First-principles data

Task: estimate the DFT (PBEsol) result for ZrNb5CN5 [P4mm] (-0.8% uniaxial strain along [001]).
Answer: mean transverse strain 0.134 %

Task: estimate the PBE+D3(BJ) result for CdI2-type titanium ditelluride (under uniaxial strain of -1.2% in the [1-100] direction).
Answer: mean transverse strain 0.295 %

Q: What does DFT (PBEsol) give for Ag6InSn [P4/mmm] (+1% uniaxial strain along [001])?
A: The mean transverse strain is -0.442 %.

Task: estimate the DFT (PBE) result for hexagonal magnesium diboride (under uniaxial strain of +4.5% in the [1-100] direction).
Answer: mean transverse strain -0.459 %

Task: estimate the DFT (PBEsol) result for LiSbTe2 [P-3m1] (-2% uniaxial strain along [0001]).
Answer: mean transverse strain 0.485 %

Task: estimate the DFT (PBE) result for tetragonal Tl-2201 (under uniaxial strain of +3% in the [110] direction).
Answer: mean transverse strain -0.780 %

Q: What does DFT (LDA) give for double perovskite strontium magnesium tungstate [I4/m, tetragonal] (under uniaxial strain of -0.5% in the [001] direction)?
A: The mean transverse strain is 0.151 %.

Task: estimate the DFT (PBE) result for Ga2Al5P2As5 [R3m] (-1.5% uniaxial strain along [1-100]).
Answer: mean transverse strain 0.361 %

Q: What does DFT (PBE) give for SnSi5C6 [R3] (-1.5% uniaxial strain along [1-100])?
A: The mean transverse strain is 0.231 %.

Q: What does DFT (PBEsol) give for YSc [P-6m2, hexagonal] (under uniaxial strain of +0.75% in the [0001] direction)?
A: The mean transverse strain is -0.156 %.

Q: What does DFT (PBEsol) give for 2H-germanium (under uniaxial strain of -0.75% in the [11-20] direction)?
A: The mean transverse strain is 0.136 %.

Q: What does DFT (PBEsol) give for anatase-type zirconia [I41/amd, tetragonal] (under uniaxial strain of +3% in the [001] direction)?
A: The mean transverse strain is -0.978 %.

Task: estimate the DFT (PBE) result for rutile TiO2 [P42/mnm] (+1.2% uniaxial strain along [001]).
Answer: mean transverse strain -0.413 %

Q: What does DFT (r2SCAN) give for TaNbVC2 [R3m, rhombohedral] (under uniaxial strain of +1.5% in the [0001] direction)?
A: The mean transverse strain is -0.397 %.

Task: estimate the DFT (r2SCAN) result for MgCo6P4 [P-6m2] (-1% uniaxial strain along [0001]).
Answer: mean transverse strain 0.314 %

Task: estimate the DFT (PBE) result for TiWN [P3m1] (-3% uniaxial strain along [0001]).
Answer: mean transverse strain 0.946 %

Q: What does DFT (PBEsol) give for MoPb2 [P6422, hexagonal] (under uniaxial strain of -1.5% in the [1-100] direction)?
A: The mean transverse strain is 0.442 %.

Q: What does DFT (PBEsol) give for ordered Hf0.5Zr0.5O2 [P-4m2, tetragonal] (under uniaxial strain of -0.8% in the [110] direction)?
A: The mean transverse strain is 0.171 %.

Task: estimate the DFT (PBE) result for Li2TaNbO6 [R-3, rhombohedral] (under uniaxial strain of -0.75% in the [1-100] direction).
Answer: mean transverse strain 0.161 %

Task: estimate the DFT (PBEsol) result for InGa2Al3N6 [P3m1, trigonal] (under uniaxial strain of -2% in the [0001] direction).
Answer: mean transverse strain 0.483 %

Q: What does DFT (PBEsol) give for MgGeNP [P3m1, trigonal] (under uniaxial strain of +2% in the [11-20] direction)?
A: The mean transverse strain is -0.441 %.

Task: estimate the DFT (PBEsol) result for EuGeN2 [P3m1, trigonal] (under uniaxial strain of -1.2% in the [1-100] direction).
Answer: mean transverse strain 0.431 %

Q: What does DFT (PBEsol) give for NbWIr6 [P-6m2] (+2% uniaxial strain along [0001])?
A: The mean transverse strain is -0.439 %.

Task: estimate the DFT (PBEsol) result for GeTi3O8 [P312] (-4.5% uniaxial strain along [0001]).
Answer: mean transverse strain 1.576 %

Task: estimate the DFT (PBEsol) result for CrMoN2 [P-3m1, trigonal] (under uniaxial strain of +0.75% in the [1-100] direction).
Answer: mean transverse strain -0.174 %

Q: What does DFT (PBEsol) give for NaLiAsPN4 [I-4, tetragonal] (under uniaxial strain of +1.5% in the [001] direction)?
A: The mean transverse strain is -0.466 %.

Q: What does DFT (PBEsol) give for inverse trirutile Mn2TeO6 [P42/mnm, tetragonal] (under uniaxial strain of -2% in the [110] direction)?
A: The mean transverse strain is 0.319 %.

Task: estimate the DFT (PBEsol) result for CoAl3 [Pm-3m, cubic] (under uniaxial strain of +1.5% in the [111] direction) (remark: doubtful).
Answer: mean transverse strain -0.435 %

Q: What does DFT (r2SCAN) give for BaFe2PAs [I4mm] (+1.2% uniaxial strain along [110])?
A: The mean transverse strain is -0.341 %.

Q: What does DFT (PBEsol) give for La4HfZr2O12 [R-3, rhombohedral] (under uniaxial strain of -1% in the [11-20] direction)?
A: The mean transverse strain is 0.349 %.

Task: estimate the DFT (PBE) result for PtNiTe2 [P-3m1, trigonal] (under uniaxial strain of -1.5% in the [1-100] direction).
Answer: mean transverse strain 0.628 %

Q: What does DFT (PBE) give for 2H-silicon carbide (under uniaxial strain of +1% in the [0001] direction)?
A: The mean transverse strain is -0.078 %.